First-principles data

Formula  System  Functional  Remark  ¹⁷O quadrupolar coupling constant C_Q [MHz]
a-InGaZnO4 model prepared by cooling at 270 K/ps  O atom (bonded to 1 In and 2 Zn; to 1 In, 1 Ga and 2 Zn without the defect; 2.90 Å from the defect) at an O vacancy (charge 0; the missing O was bonded to 1 In, 1 Ga and 1 Zn; nearest metals Ga at 1.6 Å, In at 2.4 Å, Zn at 2.5 Å, Zn at 2.8 Å and In at 3.0 Å)  HSE06 on r²SCAN geometries  such values missed their lab check; a learned potential made the glass; it may ionize in a larger cell  4.12